{"compound": "Na2WTcO6", "space_group": "#14", "method": "HSE06", "volume [Å³ per atom]": 11.2}
{"compound": "La2VO5", "space_group": "#11", "method": "r2SCAN+U", "volume [Å³ per atom]": 15.3}
{"compound": "Li3IrO3", "space_group": "#71", "method": "r2SCAN", "volume [Å³ per atom]": 9.8}
{"compound": "RhHfO2(BO3)", "space_group": "Cc", "method": "r2SCAN", "volume [Å³ per atom]": 10.4}
{"compound": "BaZnSnSe4", "space_group": "I222", "method": "r2SCAN", "volume [Å³ per atom]": 30.5}
{"compound": "CaMn2F6", "space_group": "#71", "method": "r2SCAN+U", "volume [Å³ per atom]": 12.2}
{"compound": "Mg2VO3", "space_group": "#11", "method": "r2SCAN+U", "volume [Å³ per atom]": 9.6}
{"compound": "SnSb2O7", "space_group": "#14", "method": "r2SCAN+rVV10", "volume [Å³ per atom]": 11.6}
{"compound": "CaPd2O2(SeO4)", "space_group": "#2", "method": "r2SCAN", "volume [Å³ per atom]": 14.2}
{"compound": "NiAuTe", "space_group": "C2/m", "method": "r2SCAN+rVV10", "volume [Å³ per atom]": 18.2}
{"compound": "TiWN3", "space_group": "#63", "system": "non-spin-polarized", "method": "r2SCAN", "volume [Å³ per atom]": 11.3}
{"compound": "BiGaO2(CO3)", "space_group": "P21/c", "method": "r2SCAN+rVV10", "volume [Å³ per atom]": 11.2}